{"compound": "pristine W(110)", "system": "reaction [C2H5S]* + HfCp(NMe2)3 → NMe2* + [C2H5S]Hf(C5H5)(NMe2)2 (HfCp(NMe2)3 = (cyclopentadienyl)tris(dimethylamido)hafnium) at a full inhibitor layer of ethanethiol (bound by EtSH → C2H5S* + ½ H2; 6.1 per nm²), less one molecule per cell,, 1.48 nm² cell, gas at 10 Pa", "method": "transition-state theory on rev-vdW-DF2//r²SCAN+rVV10", "remark": "not checked against measurements; from a constrained structure, not a true saddle; with estimated vibrations", "decadic logarithm of the rate coefficient in s⁻¹ for reaction out of the adsorbed state at 250 °C": -12.7}
{"compound": "free pair of neutral bromine and indium atoms", "system": "lowest electronic state found, relative to the separate atoms", "method": "scalar-relativistic ωB97M-V", "remark": "not checked against measurements", "potential energy of interaction with the atoms 1.3 Å apart [eV]": 53.34, "potential energy of interaction with the atoms 1.4 Å apart [eV]": 34.75, "potential energy of interaction with the atoms 1.5 Å apart [eV]": 22.15, "potential energy of interaction with the atoms 1.6 Å apart [eV]": 13.50, "potential energy of interaction with the atoms 1.8 Å apart [eV]": 3.442, "potential energy of interaction with the atoms 2 Å apart [eV]": -1.223}
{"compound": "Rh(CH3C(O)CHC(CH2)O)(CO)2(ads) → Rh(CO)2(ads) + CH3C(O)CHC(CH2)O(ads) on Rh(111)", "method": "harmonic transition-state theory on optB88-vdW//rev-vdW-DF2", "remark": "the same calculation in rev-vdW-DF2 missed its lab check on barriers; DFT didn't follow the whole path", "log10(kf/s⁻¹) at 200 °C": 3.3, "log10(kf/s⁻¹) at 300 °C": 5.2, "log10(kf/s⁻¹) at 400 °C": 6.5, "300 °C reverse rate constant per site at unit coverages, log10(k/s⁻¹)": 9.1}
{"compound": "α-quartz SiO2(0001) with 9.7 geminal silanols per nm²", "system": "ordered monolayer of the aminosilane C16H37NSi (O-H* + R-SiMe2(NMe2) → O-SiMe2R* + HNMe2, R = dodecyl), 1.95 molecules per nm², 2 per cell", "method": "rev-vdW-DF2", "remark": "this kind of calculation missed its lab check; such tilts were far too large", "average cant angle of the tails, measured from the surface normal [degrees]": 67.5}
{"compound": "single platinum adatom on platinum (111) with a quarter-monolayer oxygen coverage", "method": "r²SCAN+rVV10", "remark": "this method missed its lab check on metal adatoms; the program warned about an electronic state; the added element's arrangement is assumed; one such structure, met by chance", "E_ads (free-atom reference) after it has entered or rearranged the surface [eV]": -4.849}
{"compound": "cyclo[C(C(CH)(CH2))CH(O)CHC(C)CHCH]* on Ru(0001)", "method": "r²SCAN+rVV10//rev-vdW-DF2", "remark": "the same calculation in rev-vdW-DF2 missed its lab check", "formation energy E_f with respect to gaseous CH4, H2O and H2 [eV]": 10.45}
{"compound": "amorphous In-Ga oxide (In:Ga = 1:2)", "system": "Ga atom (bonded to 5 O; 3.58 Å from the defect) at interstitial H (charge +1; as a hydroxyl; nearest metals Ga at 2.4 Å, Ga at 2.5 Å, In at 2.6 Å, In at 2.9 Å and In at 3.1 Å)", "method": "LAK on r²SCAN geometries", "remark": "such values missed their lab check; a learned potential made the glass", "gallium-71 quadrupolar coupling C_Q [MHz]": 24.7}
{"compound": "tetragonal (P42/nmc) HfO2 with Al on 6.25% of the cation sites, compensating vacancies on 1.56% of the O sites and uncompensated vacancies on 3.12% of the O sites", "system": "stress-free, one quasi-random Hf30Al2O61 cell", "method": "PBEsol", "remark": "not checked against measurements; the tetragonal cell is distorted, and is tetragonal only on average", "direction-averaged optical permittivity": 5.39}
{"compound": "near-interface N dangling bond back-bonded to two Si for Si4O5N2 on Si(001)", "system": "3.7 Å into the amorphous Si4O5N2 from interface 2, total charge 0, reaction: N-H → bare N + H on a nearby anion", "method": "HSE06", "remark": "one path at one site in one model; not checked against measurements", "forward activation energy [eV]": 2.94, "reverse barrier [eV]": 0.36, "energy change of the reaction (products minus reactants) [eV]": 2.58}
{"compound": "m-HfO2", "system": "N_i–N_i complex, charge +4, Ci symmetry, local vibrational mode: the 2nd highest of 5, shared by the defect's N and N", "method": "r2SCAN", "remark": "its lab check passed, but had no case like this", "harm. freq. [cm^-1]": 984, "harmonic vibrational wavenumber after double ¹⁴N → ¹⁵N substitution of the defect's two N atoms [cm^-1]": 963}
{"compound": "the gas-phase reaction cyclo[C(CH3)CH2CH2CH2CH] → cyclo[C(CH3)CHCH2CHCH] + H2", "method": "PBE0-D3(BJ)", "remark": "the same calculation in ωB97M-V missed its lab check on main-group barriers", "activation enthalpy at 298 K (one step) [kJ mol⁻¹]": 233.8, "activation entropy at 298 K and 1 bar (one step) [J/(mol K)]": -6}
{"compound": "dimerized Si(100) (2×1) fully covered by OH/H pairs, one per dimer, with the OH groups in line along one side of the row", "system": "C atom (in a molecule with no bond to the surface; bonded to 2 O and C) of intact adsorbed acetic acid, coverage 0.85 per nm²", "method": "r²SCAN ΔSCF on r²SCAN+rVV10 geometries", "remark": "not checked against measurements; at best metastable, as a reacted form is lower; less sure, as electrons probably drifted into a level that the hole pulls down; a charge-transfer final state, so the main line may lie higher", "ΔBE(C 1s) vs. C bonded to 2 O and C in AcOH(g) [eV]": -2.34, "final-state contribution to the C 1s core-level shift relative to C bonded to 2 O and C in gas-phase AcOH [eV]": -2.58}
{"compound": "gas-phase reaction Al(CH3CH(CH2)CH3)I2 → Al(CH3)I2 + CH3CHCH2", "method": "rev-vdW-DF2//PBE0-D3(BJ)", "remark": "not checked against measurements", "molar enthalpy of reaction at 298 K [kJ mol⁻¹]": 76.8}
{"compound": "single Zr atom on freestanding 1H-NbS2 monolayer with one S vacancy in the top S layer", "system": "at the transition state for passing through", "method": "rev-vdW-DF2", "energy penalty for distorting the sheet [eV]": 3.45}
{"compound": "monoclinic InGaZnO4", "space_group": "P2/m", "system": "Cr_i center, with its cations ordered, in the lowest form on its migration path", "method": "PBEsol", "remark": "depends on the cell's size; a rival form or path lies close; not checked against measurements", "relaxation volume ΔV_rel of the +3 charge state, Fermi energy at the valence band edge [Å³]": 27.3, "relaxation volume in charge state +3 with the Fermi level at the conduction band minimum [Å³]": 37.3}
{"compound": "N_i at the Σ3(111)[1-10] STGB in bcc Mo", "system": "one N atom per 0.17 nm² of boundary, pulled along its normal at 0 K with the lateral lattice held, 30-site bicrystal 4.5 Å across at its narrowest with boundaries 14 Å apart", "method": "r2SCAN", "remark": "not checked against measurements; a rearranged structure's, as it gave way in part first, so it may depend much on the loading steps; usually a few % past an instability", "ideal strength in tension, taken as the highest normal stress [GPa]": 33.2}